rev-vdW-DF2//r2SCAN+rVV10 predicts that the reaction Sn-O-H* + ZnEt2 → Sn-O-ZnEt* + C2H6 (next cycle's ligand exchange; following O-H* + SnCl4 → O-SnCl3* + HCl and then O-SnCl3* + H2O → O-SnCl2(OH)* + HCl and then O-SnCl2(OH)* + H2O → O-SnCl(OH)2* + HCl and then O-SnCl(OH)2* + H2O → O-Sn(OH)3* + HCl; the grafted Sn is bonded to one O and one OH of the surface) on α-cristobalite SiO2(101) surface with 4.9 single silanol groups/nm² (lateral cell size 1.63 nm²) (remark: r2SCAN+rVV10 missed its lab check on barriers; the starting surface has a lower form) has an activation barrier (from the adsorbed state) of 0.64 eV, a transition-state energy (relative to the separated reactants) of -0.02 eV, a reverse barrier (from the adsorbed products) of 1.57 eV and an overall barrier (largest rise from any state to a later one, desorption included) of 0.64 eV.